## Y5Si3 (P63/mcm), Rh substituting for Si, 1 in 12
DFT (PBEsol) results
substitution energy: 0.75 eV

## BiTe (P-3m1), Y substituting for Bi (site 3 of 3), 1 in 18
r2SCAN+D3(BJ) results
a-axis length: 4.427 Å
lattice parameter c: 24.33 Å
average bond length at the dopant site (3 nearest neighbors): 3.173 Å
relative change in volume per atom: -0.746 %

## strontium rhodium silicide SrRh4Si3 (P4/mmm), V_Si^0 defect (8-fold site), 32-atom cell, μi = μi(pure element)
SevenNet-l3i5 (machine-learned potential) results
defect formation enthalpy ΔHf: 4.42 eV

## Nb-Mo-Co-Pt compound NbMoCo5Pt (P1)
DFT (r2SCAN) results
electronic DOS in a window of about ±0.4 eV centered on the Fermi energy: 0.654 states/eV per atom
spin polarization ratio near the Fermi energy: -10.63 %
maximum local spin moment: 1.203 μ_B

## zirconium molybdenum germanide Zr2MoGe2 (P4/mbm), (101) facet, 9.9-Å-thick slab
hybrid DFT (HSE06) results
WF: 3.75 eV

## Nb-Ru-Co-Al compound NbRuCoAl (P4mm), Al_Nb^0 defect (next to 1 Al, 8 Co and 5 Nb), 48-atom cell, μi = μi(pure element)
MACE-MPA-0 (machine-learned potential) results
remark: not the ground state
defect formation enthalpy ΔHf: -1.25 eV

## Sr4SSe3(010) surface (P2/c), 8.7-Å-thick slab
DFT (r2SCAN) results
ionization energy: 4.39 eV

## α-PbO2-type TiO2, Fe_Ti defect, substituted fraction x = 1/8
DFT (PBEsol) results
total spin moment ms of the cell: 4 μ_B
maximum local spin moment: 2.928 μ_B

## Pd-Ni-Sn compound PdNiSn (P21/m), (010) facet, 9.4-Å-thick slab
SG4 results
electronic DOS in a window of about ±0.2 eV centered on the Fermi energy: 0.581 states/eV per atom

## KHS (Cmcm), (100) surface, 4.6 Å film
WC results
calculated smallest direct gap: 3.380 eV

## Sr2IrNiO6 (I4/m)
DFT (r2SCAN) results
maximum local spin moment: 1.773 μ_B

## Ta5As2P3 (P-6m2), Ge_As defect, substituted fraction x = 1/6
r2SCAN+SOC results
electronic DOS in a window of about ±0.4 eV centered on the Fermi energy: 0.265 states/eV per atom